Simulation summary

* Si-on-C substitution near the SiO2/4H-SiC interface in polar-face model 3, 6.4 Å into the 4H-SiC from interface 1, the Si face, (0001), of 4H-SiC against SiO2, at a site bonded to 4 Si, Fermi level at the VBM of 4H-SiC, against Si and graphite: HSE06 (remark: one site in one model; not checked against measurements) formation energy (charge +2) 3.93 eV, formation energy (charge +1) 3.73 eV, formation energy (charge 0) 4.09 eV
* reaction Ru(chd)(CO)3(g) + 1/2 O2(g) → Ru(s) + C6H6(g) + 3 CO(g) + H2O(g), chd: 1,3-cyclohexadiene: rev-vdW-DF2 (remark: this method missed its lab check, putting depositions too far uphill) electronic reaction energy 0.18 eV, reaction free energy with each gas at 1 bar (200 °C) -2.43 eV, reaction free energy with each gas at 1 bar (300 °C) -2.93 eV, reaction free energy with each gas at 1 bar (400 °C) -3.42 eV
* orthorhombic zirconium disilicide (ZrSi2) (Cmcm), Be_{i} migration, axes c < a < b: r2SCAN (remark: not checked against measurements) migration barrier (within the (010) plane) 2.24 eV, upper bound on the migration barrier (in all three dimensions) 3.59 eV, solution energy at the highest saddle (against bulk Be) 3.14 eV
* amorphous ternary oxide containing indium and gallium in a mole ratio of 1 to 5, Ga atom (bonded to 4 O; 3.65 Å from the defect) at an O vacancy (charge 0; the missing O was bonded to 3 Ga; nearest metals Ga at 1.5 Å, Ga at 1.7 Å, Ga at 1.9 Å, Ga at 3.6 Å and Ga at 3.6 Å): r2SCAN (remark: not checked against measurements; a learned potential made the glass; with the core hole its sign may differ) initial-state Ga 1s binding-energy shift (relative to its element's mean in the defect-free film) 0.15 eV, initial-state Ga 1s binding-energy shift (relative to the same atom without the defect) -0.15 eV
* TiO2 with an amorphous structure, reaction Ti-O + CH3OH → Ti-OCH3 + H-O of one molecule with one Ti-O bond, at one 1.96 Å bond picked as typical, with the attacked Ti bonded to 6 O, and the leaving O to 3 Ti at angles of 99° and 102° to the bond: r2SCAN+rVV10 (remark: a learned potential made the glass; other bonds change too; rough, as the saddle's unstable mode wasn't resolved; the attacked bond doesn't fully break) zero-point correction to the transition-state energy (relative to the free gas and the empty glass) 0.09 eV
* H-covered GaN(0001), neutral Ca atom on Ga's site, H on three top atoms in four, 1.05 nm² cell: r2SCAN+rVV10 (remark: includes a rearrangement of the surface; the polar slab has an unscreened field) Bader charge of the Ca atom (in the top atomic layer (a covered site)) 1.53 e, Bader charge of the Ca atom (in the top atomic layer (a threefold site)) 1.56 e, Bader charge of the Ca atom (in the third atomic layer) 1.46 e, Bader charge of the Ca atom (in the fifth atomic layer) 1.45 e
* one Y interstitial in FSG (SiOF) with 7% F, charge +1, mean over cells' lowest sites: r2SCAN (remark: this method missed its lab check; the glass is a bond-switching model) distance from Y to its nearest atom 1.99 Å
* tetragonal tungsten disilicide (WSi2) (I4/mmm), substrate-free layer, 4.09 nm thick, parallel to the (110) plane, 18 atomic layers: RPBE on rescaled r2SCAN geometries (remark: not checked against measurements) excess energy over the bulk crystal (0 K) 0.089 eV/atom, excess energy per nominal surface area (0 K) 2.13 J/m²
* elementary step H2O* ⟶ OH* + H* on an Ir(111) surface precovered with hexafluoroacetylacetonate at 1.9 nm⁻², 1.61 nm² cell, hfac: hexafluoroacetylacetonate: RPBE//rev-vdW-DF2 (remark: the layer rearranges into a higher form than its reference, and a lower one may exist; the reactant is unbound in this method, so this means little) activation barrier from the adsorbed reactant 1.03 eV
* polar-oriented Al0.25Ga0.75N with Si3N4 overlayers, N atom (bonded to 2 Si at 1.66 to 1.71 Å with an angle of 151°; 2.8 Å from the defect's centre; 1.4 Å into the amorphous Si3N4 from the interface at the N face (000-1) of Al0.25Ga0.75N) at an N dangling bond (backed by two Ga and one Al) (charge -1; 0.7 Å into the Al0.25Ga0.75N from the interface at the N face (000-1) of Al0.25Ga0.75N) in a stack: r2SCAN ΔSCF on HSE06 geometries (remark: atoms' shifts narrowly missed their lab check; one small model of the interface; the defect has rebonded away from its first site; includes this model's interface dipole) core-level N 1s binding-energy shift (relative to the mean line inside the Al0.25Ga0.75N without the defect) -1.72 eV
* amorphous ternary oxide containing indium and zinc in a mole ratio of 1 to 3, O atom (bonded to 2 In and 2 Zn; 3.39 Å from the defect) at an O vacancy holding one H (charge +1; as H on metal; the missing O was bonded to 3 In and 1 Zn; nearest metals In at 2.0 Å, In at 2.3 Å, Zn at 2.6 Å, In at 2.7 Å and In at 3.6 Å): HSE06 on r2SCAN geometries (remark: such values missed their lab check; a learned potential made the glass) quadrupole coupling C_Q of ¹⁷O 2.76 MHz
* 4H-SiC (P63mc), P on C's site next to vanadium (V, which isn't a vacancy) on Si's site, 4H polytype, charge 0, spin 1, on the quasi-cubic site of C and the quasi-cubic site of Si, about C3v symmetry, nucleus: Si with 3 C at 1.86 to 1.88 Å and 1 P at 2.15 Å, 3.72 Å from the atom with the most spin, mean of 3 alike: PBEsol on HSE06 geometries (remark: the isotropic part lacks core polarization) isotropic ²⁹Si hyperfine coupling a -13.8 MHz, axial ²⁹Si hyperfine coupling b (A∥ = a + 2b) -1.07 MHz
* gaseous SbH(iPr)2, name: hydridodiisopropylantimony: PBE0-D3(BJ)//ωB97X-D3(BJ) (remark: not checked against measurements) vertical ionization energy 8.11 eV, adiabatic ionization energy 7.65 eV
* bare β-Si3N4(10-10), surface N atom (bonded to 3 Si, and to B of the adsorbate; 0.4 Å above the adsorbate-free surface's top heavy atom) beside intact adsorbed BCl3, coverage 0.76 per nm²: PBEsol ΔSCF on r2SCAN+rVV10 geometries (remark: its lab check passed, but had no case like this; at best metastable, as a reacted form is lower; a bond of the surface opens) core-level N 1s binding energy (from the vacuum level of the adsorbate-free surface, calibrated to one measured line) 405.58 eV, core-level N 1s binding-energy shift (relative to the substrate's own line) 1.92 eV
* amorphous indium gallium zinc oxide with an atomic ratio of In:Ga:Zn = 2:3:1, O atom (bonded to 2 In and 1 Zn; to 2 In, 1 Ga and 1 Zn without the defect; 2.24 Å from the defect) at an O vacancy (charge +2; the missing O was bonded to 2 In and 2 Zn; nearest metals In at 1.8 Å, Zn at 2.0 Å, Zn at 2.3 Å, In at 3.0 Å and Ga at 3.3 Å): r2SCAN (remark: not checked against measurements; a learned potential made the glass; without the cell's charged background, about 0.2 eV higher per unit of positive charge; with the core hole its sign may differ) initial-state O 1s binding-energy shift (relative to its element's mean in the defect-free film) -0.68 eV, initial-state O 1s binding-energy shift (relative to the same atom without the defect) -0.23 eV
* aqueous conversion of [VO2(C2H4O2)(H2O)3]⁺ and C2H4O2 into [VO2(C2H4O2)2(H2O)2]⁺ and H2O, ligand, in any protonation state: acetate: DLPNO-CCSD(T)/CBS//B3LYP-D4 plus ωB97M-V/SMD solvation with no outer waters (remark: not checked against measurements, and ωB97M-V/SMD's mean absolute error on binding constants is 9.3 log units) log10 of the equilibrium constant at 25 °C -3.3
* the gas-phase dissociative electron attachment e⁻ + Sc(iPr)Cl2 → Sc(iPr)Cl + Cl⁻: ωB97M-V//ωB97X-D3(BJ) (remark: not checked against measurements) thermochemical threshold energy at 0 K 1.77 eV
* gas-phase dissociative electron attachment e⁻ + Ir(iPr-amd)(C2H4) → Ir(C2H4)⁻ + iPr-amd, iPr-amd: N,N'-diisopropylacetamidinato: B2GP-PLYP-D3(BJ)//ωB97X-D3(BJ) (remark: not checked against measurements; a ground state's spin is unsure) thermochemical threshold energy at 0 K 3.52 eV
* (001) surface of monoclinic HfO2, hydroxylated with 7.6 bridging OH per nm², reaction O-H* + O-AlMe(OiPr)* → (O)2Al(OiPr)* + CH4 (later ligand exchange; following O-H* + AlMe2(OiPr) → O-AlMe(OiPr)* + CH4; the grafted Al is bonded to two O and one OH of the surface), 1.06 nm² cell: transition-state theory on rev-vdW-DF2//r2SCAN+rVV10 (remark: r2SCAN+rVV10 missed its lab check on barriers) log10 of the rate constant of crossing the barrier in s⁻¹ (100 °C) 1.6, log10 of the rate constant of crossing the barrier in s⁻¹ (200 °C) 4.0, log10 of the rate constant of crossing the barrier in s⁻¹ (300 °C) 5.6, log10 of the rate constant of crossing the barrier in s⁻¹ (400 °C) 6.7
* surface step Si3H8* → SiH3SiH2SiH2* + H* on the Ni termination of δ-Ni2Si(100) (cell axes b < a < c) covered beforehand with 2.9 CH2CHCH2 per nm², 1.05 nm² cell: harmonic transition-state theory on r2SCAN+rVV10//rev-vdW-DF2 (remark: the same calculation in rev-vdW-DF2 missed its lab check on clean surfaces' barriers; the layer rearranges into a higher form than its reference, and a lower one may exist; an adsorbate has partly split; it may split as it lands) log10 of the forward rate constant in s⁻¹ (200 °C) 9.8, log10 of the forward rate constant in s⁻¹ (300 °C) 10.4, log10 of the forward rate constant in s⁻¹ (400 °C) 10.8
* amorphous indium gallium zinc oxide with an atomic ratio of In:Ga:Zn = 5:1:3, O atom (bonded to 4 In; 3.09 Å from the defect) at an O vacancy holding two H (charge 0; as two H on metals; the missing O was bonded to 2 In and 2 Zn; nearest metals In at 2.1 Å, Zn at 2.3 Å, In at 2.4 Å, Zn at 2.6 Å and Zn at 3.7 Å): LAK on r2SCAN geometries (remark: such values missed their lab check; a learned potential made the glass) quadrupole coupling C_Q of ¹⁷O -1.86 MHz
* AFE Pbca HfO2 containing substitutional N (3.12% of anion sites) and compensating O vacancies (1.56% of O sites), clamped to the polar phase's (111) plane at +2% biaxial strain, in its own lowest orientation, Hf32O61N2 cell: r2SCAN+rVV10 mean Bader charge of Hf 2.72 e, mean Bader charge of O -1.37 e, mean Bader charge of N -1.74 e
* low-cristobalite SiO2(101) carrying 4.9 single silanol (≡Si–OH) sites per nm², etch step (*NH)SiF2(CH3) + HF(g) + NH3(g) → *NH2 + NH3(g) + SiF3(CH3)(g) (HF breaking the last Si-N back bond, with NH3 as the proton's relay), 1.63 nm² cell: RPBE//r2SCAN+rVV10 (remark: r2SCAN+rVV10 missed its lab check on barriers; a better way to the gas may need less; a lower path may exist; a proton is already shared or passed in the adsorbed state) overall barrier (largest rise from any state to a later one, desorption included) 0.53 eV
* aqueous conversion of [Pb(C3H4N2)2(H2O)2]²⁺ (distorted seesaw, singlet, ligand bound by 2 ring N, protonated at ring N ×2) to [Pb(C3H4N2)2(H2O)3]²⁺ (square pyramidal, singlet, ligand bound by 2 ring N, protonated at ring N ×2), balanced by liquid water; ligand, in any protonation state: imidazole: ωB97M-V/SMD//B3LYP-D4 with no outer waters (remark: not checked against measurements) standard Gibbs energy change at 25 °C 4.3 kJ/mol
* 2D heterojunction of monolayer ZrS2 and polar α-In2Se3-structured monolayer Al2Se3, 1×1 on 1×1 cells, the polar layer strained to fit, the polar layer's dipole away from ZrS2, which lies on its sixfold side: optB86b-vdW (remark: not checked against measurements; sensitive to the choice of valence shells) interlayer binding energy 21.85 meV/Å², interlayer spacing between the facing atomic planes 3.040 Å
* P at the In site near the interface of pseudomorphic In0.5Ga0.5As on an InP(001) substrate, 3.8 Å into the InP from interface 1, at a site bonded to 4 P: HSE06 (remark: one site in one model) net spin moment (charge state 0) 0.00 μB, length of the P atom's shortest bond, to P (charge state 0) 2.281 Å, intrinsic atomic orbital (IAO) charge of the P atom (charge state 0) 0.17 e
* amorphous indium gallium zinc oxide with an atomic ratio of In:Ga:Zn = 3:2:1, O atom (of a hydroxyl; neighbours Ga at 2.10 Å (which has 5 O), In at 2.14 Å (5 O), In at 2.33 Å (6 O); H at 0.973 Å; 0.97 Å from the defect) at interstitial H (charge -1; as a hydroxyl; nearest metals Ga at 2.6 Å, In at 2.7 Å, In at 2.8 Å, In at 3.0 Å and In at 3.4 Å): r2SCAN (remark: such values missed their lab check; a learned potential made the glass; it may ionize in a larger cell; metals trap two of the electrons, and in HSE06 such forms are almost never as stable as charge +1) quadrupole coupling C_Q of ¹⁷O -6.52 MHz, field-gradient asymmetry η 0.46
* alpha-Al2O3 (R-3c), F on O's site next to Hf on Al's site, charge 0, atom: O with 2 Al at 1.77 to 1.79 Å and 1 Hf at 2.05 Å, 2.0 Å from the defect: r2SCAN ΔSCF (remark: such values missed their lab check) core-level O 1s binding-energy shift (relative to the perfect crystal) -1.13 eV, initial-state part of the O 1s shift (relative to the perfect crystal) -0.73 eV, final-state (screening) part of the O 1s shift (relative to the perfect crystal) -0.40 eV
* Ga on In's site beside a vacancy of Se in free-standing monolayer InSe: rev-vdW-DF2 (remark: such values missed their lab check) transition level above valence band (0/-1) 1.72 eV, transition level below conduction band (0/-1) -0.25 eV, transition level relative to the vacuum level (0/-1) -4.44 eV, transition level above valence band (-1/-2) 2.33 eV, transition level below conduction band (-1/-2) -0.87 eV, transition level relative to the vacuum level (-1/-2) -3.83 eV
* a 2-atom Nb cluster on graphene, unreacted with the surface: rev-vdW-DF2 (remark: the same calculation in r2SCAN+rVV10 missed its lab check) energy of the heaped or upright form less the flat-lying form 0.47 eV
* tetragonal (P42/nmc) ZrO2 with S on 1.56% of the anion sites, stress-free, Zr32O63S cell: r2SCAN+rVV10 (remark: not checked against measurements; the tetragonal cell is distorted, and is tetragonal only on average) calculated band gap (counting any defect levels) 3.79 eV
* R3m-structured InGaZnO4 with 4.9×10²⁰ F atoms per cubic centimeter in place of 1% of its O atoms, crystal with Ga and Zn in separate layers, periodic array of neutral dopants, site beside 1 Ga and 3 Zn, at the undoped r2SCAN lattice, site symmetry 3m, no spin-orbit coupling: TASK on r2SCAN geometries (remark: the same calculation in HSE06 missed its lab check; another form is close in energy, and other methods may prefer it) calculated change in the band gap on doping (between the host-like band edges) -0.019 eV